Calculated properties

intermetallic Ba4SnPbBi5 (Pm)
functional: DFT (r2SCAN)
K0: 32 GPa

NbMoCr2C2 (P4mm)
functional: DFT (r2SCAN)
K0: 280 GPa

intermetallic Mn4FeNi15 (P4/mmm)
functional: DFT (r2SCAN)
K0: 194 GPa

Ca2GdYLi4Pb4 (C2/m)
functional: DFT (PBEsol)
K0: 38 GPa

chromium hafnium vanadium nitride (Cr2HfVN4) (R3m)
functional: DFT (PBEsol)
remark: doubtful
K0: 263 GPa

ordered Mg0.25Cd0.5Zn0.25S (R3m)
functional: SevenNet-l3i5+D3(BJ) (machine-learned potential)
K0: 62 GPa

Mg2Zn2S3Se (P4/mmm)
functional: AM05
K0: 79 GPa

intermetallic HfPdNiAl (P-3m1)
functional: DFT (PBEsol)
K0: 168 GPa

ordered Ba0.25Sr0.5Ca0.25O (P4/mmm)
functional: SevenNet-0 (machine-learned potential)
K0: 83 GPa

intermetallic Sc5PtIn4 (P4/mmm)
functional: DFT (PBEsol)
K0: 81 GPa

Zr3CoNi2Al3 (P-62m)
functional: DFT (r2SCAN)
K0: 149 GPa

IrNi2Ge2Si (P4mm)
functional: DFT (PBEsol)
K0: 174 GPa